DFT results

Cs3KSb2O5 (space group Cm, monoclinic) by hybrid DFT (HSE06) => theoretical E_gap 3.50 eV
SrMnBi2 (space group I4/mmm, tetragonal) by hybrid DFT (HSE06) => theoretical E_gap 0.00 eV
Fe4Co5 (space group I4/mmm, tetragonal) by DFT (r2SCAN) => theoretical E_gap 0.00 eV
Mg2MnAu9 (space group P4/mmm, tetragonal) by DFT (r2SCAN) => theoretical E_gap 0.00 eV
C6H15ClN4O2 (space group P1, triclinic) by hybrid DFT (HSE06) => theoretical E_gap 6.54 eV
Rb2Co2RhS4 (space group Fmmm) by hybrid DFT (HSE06) => theoretical E_gap 1.57 eV
RbLiHgF6 (space group P312, trigonal) by hybrid DFT (HSE06) => theoretical E_gap 2.46 eV
CsRb2Cu2Cl6 (space group C2/m, monoclinic) by hybrid DFT (HSE06) => theoretical E_gap 0.08 eV
Ga2Se3 (space group I41md) by hybrid DFT (HSE06) => theoretical E_gap 2.81 eV; vs expt.: Ga2Se3 (phase not stated): band gap 2.0 eV
In2SnBi (space group P4mm) by r2SCAN+rVV10 => theoretical E_gap 0.00 eV
Sc5Ir6In (space group Immm, orthorhombic) by DFT (r2SCAN) => theoretical E_gap 0.00 eV
Ca2Mo3O8 (space group P-1, triclinic) by r2SCAN+U => theoretical E_gap 1.54 eV
Ta2Pt3Se8 (space group Pbam, orthorhombic) by hybrid DFT (HSE06) => theoretical E_gap 1.17 eV
RuRh3In4 (space group P4/mmm, tetragonal) by DFT (r2SCAN) => theoretical E_gap 0.00 eV
Li5SiN3 (space group C2/c, monoclinic) by hybrid DFT (HSE06) => theoretical E_gap 3.64 eV
KNpSnCl6 (space group P-31c, trigonal) by hybrid DFT (HSE06) => theoretical E_gap 3.76 eV
GaPSe3S (space group P1, triclinic) by hybrid DFT (HSE06) => theoretical E_gap 2.40 eV
SrGeSe2 (space group Pmn21, orthorhombic) by hybrid DFT (HSE06) => theoretical E_gap 1.60 eV
Cs2PbTeSe (space group P21/m) by hybrid DFT (HSE06) => theoretical E_gap 1.60 eV
Li4NiMoO6 (space group C2, monoclinic) by hybrid DFT (HSE06) => theoretical E_gap 2.98 eV
BaSr2PtO6 (space group P21/c, monoclinic) by hybrid DFT (HSE06) => theoretical E_gap 0.77 eV
Mg2MnHfO6 (space group R3, rhombohedral) by hybrid DFT (HSE06) => theoretical E_gap 3.61 eV
Zr2MoRu (space group P4/mmm, tetragonal) by DFT (r2SCAN) => theoretical E_gap 0.00 eV
Rb3Pm2ErS6 (space group C2/m, monoclinic) by hybrid DFT (HSE06) (remark: 4f levels left out) => theoretical E_gap 3.15 eV
Dy(OH)2Br (space group P21/m, monoclinic) by hybrid DFT (HSE06) (remark: 4f levels left out) => theoretical E_gap 5.20 eV
La2ZnSnSe5 (space group Cmc21, orthorhombic) by r2SCAN+rVV10 => theoretical E_gap 0.67 eV
BaGeSe3 (space group Cmce) by hybrid DFT (HSE06) => theoretical E_gap 1.67 eV
CdSc3(BO3)4 (space group R32) by hybrid DFT (HSE06) => theoretical E_gap 0.00 eV
Ba5AgP (space group P21/m, monoclinic) by DFT (r2SCAN) => theoretical E_gap 0.00 eV
SrYAgSeS2 (space group Cmcm, orthorhombic) by hybrid DFT (HSE06) => theoretical E_gap 2.45 eV
Ca2AuZn4Ge3 (space group P-4m2) by DFT (r2SCAN) => theoretical E_gap 0.00 eV
NaNiZr2F11 (space group C2/m, monoclinic) by hybrid DFT (HSE06) => theoretical E_gap 6.55 eV